Calculated properties

We ran mBEEF on Nb3WSe6 (space group R3) (remark: doubtful: it includes the strain energy of another functional's geometry) and found that its formation energy is -0.4 eV/atom.
We ran r2SCAN+rVV10 on ordered TiSe1.5Te0.5 (space group P3m1) and found that its formation energy is -1.1 eV/atom.
When InB4NP4 (space group R3m) is calculated with GGA-PBEsol, the formation energy is -0.1 eV/atom.
When ZrSeTe (space group P1) is calculated with HSE06+D3(BJ) (remark: doubtful: it includes the strain energy of another functional's geometry), the formation energy is -1.3 eV/atom.
When Pb2Ge3C (space group Cm) is calculated with r²SCAN, the formation energy is 0.5 eV/atom.
When Au2SiSe2S (space group Cmc21) is calculated with MACE-MPA-0 (machine-learned potential) (remark: doubtful: it relaxed to a cell whose proportions differ from the given one's by over 8%), the formation energy is -0.3 eV/atom.
When Ta2W3TiC6 (space group P4mm) is calculated with GGA-PBEsol, the formation energy is -0.3 eV/atom.
When YRh2GaGe (space group P4/nmm) is calculated with SevenNet-0 (machine-learned potential), the formation energy is -0.9 eV/atom.
When C18H12N2Se2 (space group P-1) is calculated with rVV10, the formation energy is 0.0 eV/atom.
We ran rev-vdW-DF2 on SbS2 (space group Pa-3) and found that its formation energy is -0.1 eV/atom.
When Zn2Ge3 (space group C2/m) is calculated with optB86b-vdW, the formation energy is 0.2 eV/atom.
When Y2Pt2In (space group P4/mbm) is calculated with r2SCAN+SOC, the formation energy is -1.2 eV/atom.
We ran DFT-LDA on GaBNSb (space group P3m1) (remark: doubtful: it includes the strain energy of another functional's geometry) and found that its formation energy is 0.0 eV/atom.
We ran GGA-PBEsol on La2YBiSb (space group Pmc21) and found that its formation energy is -1.0 eV/atom.
When C5H3BrOS (space group P21/c) is calculated with rVV10, the formation energy is -0.2 eV/atom.
When PtV2Ge4 (space group R-3m) is calculated with r2SCAN+rVV10, the formation energy is -0.2 eV/atom.
When 1T-TaTe2 (space group P-3m1) is calculated with rVV10, the formation energy is -0.2 eV/atom.
When Mg3PtAg2 (space group P4/mmm) is calculated with HSE (remark: doubtful: it includes the strain energy of another functional's geometry), the formation energy is -0.5 eV/atom.
When ZrNbSnS6 (space group Cm) is calculated with rev-vdW-DF2, the formation energy is -1.1 eV/atom.
When MgLa2HfO6 (space group R-3) is calculated with DFT-LDA, the formation energy is -3.7 eV/atom.
We ran r²SCAN on Na3ScF6 (space group Fm-3m) and found that its formation energy is -3.4 eV/atom.
We ran SevenNet-0 (machine-learned potential) on CaCu3Si2 (space group P6/mmm) and found that its formation energy is -0.3 eV/atom.
When Fe5Ni6Ge (space group Immm) is calculated with GGA-PBEsol, the formation energy is -0.1 eV/atom.
When weberite-type La3NbO7 (space group Pnma) is calculated with MACE-MPA-0+D3(BJ) (machine-learned potential), the formation energy is -3.5 eV/atom.
When Au2CuIn (space group I4/mmm) is calculated with GGA-PBEsol, the formation energy is -0.1 eV/atom.
We ran DFT-LDA on ZnSc2SnO6 (space group R3) (remark: doubtful: it includes the strain energy of another functional's geometry) and found that its formation energy is -2.8 eV/atom.
When BaAgCuPb2 (space group P4/nmm) is calculated with PET-MAD-S 1.6 (machine-learned potential), the formation energy is -0.3 eV/atom.
When Y2Hf2Rh3 (space group R-3m) is calculated with BEEF-vdW, the formation energy is -0.8 eV/atom.
When Ge3Pb6C (space group R3m) is calculated with r²SCAN, the formation energy is 0.5 eV/atom.
When BaSrTl4Se4 (space group P2/m) is calculated with HSE (remark: doubtful: it includes the strain energy of another functional's geometry), the formation energy is -1.1 eV/atom.
When Ca2Pd3As (space group R-3m) is calculated with HSE (remark: doubtful: it includes the strain energy of another functional's geometry), the formation energy is -0.9 eV/atom.
When Fe3Ge (space group Pm-3n) is calculated with mBEEF, the formation energy is -0.2 eV/atom.